underdense amorphous InGaZnO4 of density 5.24 g/cm³, O atom (bonded to 1 In, 1 Ga and 1 Zn at 1.80 to 2.11 Å), quenched structure 4, no defects by r2SCAN with semicore states (remark: such values missed their lab check; a learned potential made the glass) → quadrupole coupling C_Q of ¹⁷O 4.72 MHz